Computed values

compound & space group & theory & remark & energy of formation [eV per atom] \\
\hline
MgCdTe$_{2}$ & R3m, rhombohedral & DFT-PBEsol & - & -0.60 \\
Ba$_{4}$CaF$_{10}$ & I4/m, tetragonal & DFT-PBEsol & - & -3.89 \\
La$_{3}$Au$_{2}$Si$_{4}$ & C2/m, monoclinic & DFT-PBEsol & - & -0.89 \\
Mg$_{2}$PdAu$_{3}$Zn$_{10}$ & Cm, monoclinic & PET-MAD-S 1.6 (machine-learned potential) & - & -0.26 \\
Ni$_{8}$Cu & I4/mmm, tetragonal & DFT-PBEsol & - & 0.02 \\
AgP$_{3}$O$_{8}$ & C2/m, monoclinic & DFT-PBEsol & - & -1.82 \\
HfV$_{2}$Mo$_{3}$Si$_{3}$ & Amm2, orthorhombic & MACE-MPA-0 (machine-learned potential) & - & -0.50 \\
HfPdZn$_{2}$ & F$\bar{4}$3m, cubic & SevenNet-0 (machine-learned potential) & - & -0.43 \\
Sn$_{7}$GeSi$_{6}$C$_{2}$ & Pm, monoclinic & DFT-PBEsol & - & 0.37 \\
PbTi$_{2}$O$_{5}$ & Pmmn, orthorhombic & WC & doubtful: it includes the strain energy of another functional's geometry & -2.72 \\
K$_{2}$PbSeTe & P2$_{1}$/m, monoclinic & DFT (LDA) & doubtful: it includes the strain energy of another functional's geometry & -0.79 \\
MgZn$_{2}$O$_{3}$ & Cc, monoclinic & DFT-PBEsol & - & -1.86 \\
TiWB2 & Pmc21 & MS-PBEl & doubtful: it includes the strain energy of another functional's geometry & -0.76 \\
Co$_{5}$CuAl$_{6}$ & Cmmm, orthorhombic & SevenNet-l3i5 (machine-learned potential) & - & -0.57 \\
Ta$_{5}$Ru & P4/mmm, tetragonal & DFT-r2SCAN & - & -0.20 \\
Sc$_{2}$AlNbO$_{7}$ & Cm, monoclinic & DFT-PBEsol & - & -3.19 \\